When the (112̄0) face of FeMnNi (P3m1) (6.1 Å thick layer) is calculated with GGA-PBE (remark: doubtful: it includes the strain energy of another functional's geometry), the E_surf is 2.9 J/m^2.
We ran GGA-PBE on the (112̄0) face of CuPt-type AgPt (9.7 Å thick layer) (remark: doubtful) and found that its N(E) within ~0.2 eV of EF is 0.475 states/eV per atom.
We ran LAK on a neutral vacant Al site (next to 6 Al and 6 Cu) in AlCu (P1̄) (30-site supercell) and found that its N(E) within ~0.4 eV of EF is 0.224 states/eV per atom.
We ran PBE+D3 on In4Ga4Sb3AsBi4 (R3m) (remark: doubtful: it includes the strain energy of another functional's geometry) and found that its enthalpy of mixing ΔH_mix from the R3m end members InGaSbBi and InGaAsBi is 12.74 meV per atom.
When Al₅As₂InP₄ (Cm) is calculated with GGA-PBEsol, the enthalpy of formation is -0.5 eV per atom.
When a Sb atom occupying a Te lattice site in GaIn₃Se₃Te (P3m1) (substituted fraction x = 1/4) is calculated with HSE06 (remark: doubtful), the M_tot per cell is 0.500 μ_B and the maximum spin magnetic moment on a single atom is 0.113 μ_B.
When 1T-S₂Ta (P3̄m1) is calculated with revPBE, the N(E) within ~0.2 eV of EF is 0.469 states/eV per atom and the Fermi velocity averaged over the Fermi surface is 5.555 10⁵ m/s.
We ran GGA-PBE on the (010) face of cotunnite-type CaH₂ (5.4 Å thick layer) and found that its VBM depth below vacuum is 4.5 eV.
We ran LDA on a neutral N self-interstitial in beta-Ge₃N₄ (P6₃/m) (28-site supercell) and found that its M_tot per cell is 1 μ_B and its maximum spin magnetic moment on a single atom is 0.375 μ_B.
When the (311) face of face-centered cubic Mg (5.4 Å thick layer) is calculated with PBEsol+D3(BJ), the workfunction is 3.7 eV. Experiment gives Mg (hcp, P63/mmc) a work function of 3.66 eV.
We ran BLYP on the (100) surface of ZrO2 (P42/nmc) (3.6 Å film) (remark: doubtful: it includes the strain energy of another functional's geometry) and found that its E_surf is 0.6 J/m^2. In experiments on ZrO2 (tetragonal, P42/nmc), the mean surface energy is 0.9 J/m² (powder, nanostructure, surface enthalpy, nanocrystalline, area from XRD crystallite size, oxide melt solution calorimetry).
When CsKAgInCl6 (F-43m) is calculated with GGA-PBE (remark: doubtful), the ε∞ (isotropic average) is 3.818 and the static refractive index n(0) averaged over directions is 1.954.
We ran PET-MAD-S 1.6 (machine-learned potential) on Al₅AsIn₂P₆ (Cm) and found that its shear sound speed (polycrystalline) is 3.480 km/s and its θD from elastic constants is 409.8 K.
We ran GGA-PBEsol on a neutral N interstitial in Ga2NP (R3m) (28-atom cell, from the pure elements) and found that its ΔEf is 2.0 eV.
We ran GGA-PBE on a neutral N vacancy (next to 4 Sc and 2 Ti) in ScTiN2 (Pmmn) (32-atom cell) and found that its N(E) within ~0.4 eV of EF is 0.318 states/eV per atom.
We ran GGA-PBEsol on the (100) surface of KNi2Se2 (I4/mmm) (7.7 Å film) and found that its average distance from each atom to its closest neighbor is 2.495 Å, its height difference between the highest and lowest nuclei in the film is 6.263 Å and its minimum distance between any two atoms is 2.234 Å.